DFT results

ZnMnAl4S8 in P-4
functional: r2SCAN+rVV10
maximum local magnetic moment: 4.18 μ_B
magnetization: 0.00 T
energy of the lowest non-ferromagnetic order relative to the ferromagnetic state: -5 meV per magnetic atom

Sc6Ru5 in Immm
functional: r²SCAN
theoretical density: 6.62 g/cc
formation energy with respect to competing phases: 68 meV/atom
cohesive energy per atom: 5.55 eV/atom
density of states at the Fermi energy: 0.60 per eV per atom

MnZr2Se4 in C2/m
functional: r²SCAN
r2SCAN BTE mean free path Λ50 at 50% thermal conductivity accumulation at 300 K: 25.4 nm
relative weight of four-phonon processes in the scattering of heat-conducting phonons at 300 K (r2SCAN Boltzmann transport): 6.2 %

Ta2V2C3 in C2/m
functional: Eliashberg theory (on r2SCAN's linear response, with PBEsol's spin-orbit correction)
Sommerfeld constant from r2SCAN with any spin-orbit coupling correction included: 12.00 mJ/(mol K²)
anisotropic Eliashberg Tc (r2SCAN, with any spin-orbit correction): 1.8 K
electron-phonon mass enhancement parameter λ: 0.47
Tc (isotropic Migdal–Eliashberg): 1.5 K
r2SCAN London penetration depth λL in the clean limit, including any SOC correction: 58 nm
clean-limit coherence length (r2SCAN, with any SOC correction): 249 nm